formula  theory  hole barrier from the first layer into the second [eV]  calculated first layer's gap [eV]  calculated second layer's gap [eV]
BaTiO3/LaAl0.5Lu0.5O3 on La0.5Bi0.5ScO3(001)  a dielectric-dependent hybrid + SOC  0.235  3.119  6.425